Simulation summary

* Sc2CuAu in Fm-3m: r2SCAN volume 18.2 Å³/atom
* DyOCl in R-3m: r2SCAN volume 19.9 Å³/atom
* CuMg15O16 in #139: r2SCAN+U density 3.81 g/cm³, energy above competing phases 13 meV/atom
* In3Si23 in #223: r2SCAN bulk modulus 87 GPa